DFT results

| Compound | Method | Remark | log10 of the forward rate constant in s⁻¹ at 200 °C | log10 of the forward rate constant in s⁻¹ at 300 °C | log10 of the forward rate constant in s⁻¹ at 400 °C |
|---|---|---|---|---|---|
| decomposition of surface-bound SiH$_3$OCH$_3$ to surface-bound SiH$_2$OCH$_3$ and H on Si-terminated ZrSi$_2$(021) (c < a < b) | harmonic transition-state theory on RPBE//rev-vdW-DF2 | the reactant is unbound in this method, so this means little | 11.3 | 11.8 | 12.1 |